Computed values

## R-3m SrSn2As2(0001) on P42/mnm MgF2(100)
r2SCAN+rVV10 results
remark: this method failed a lab check: work of separation
work of separation: 0.176 J/m²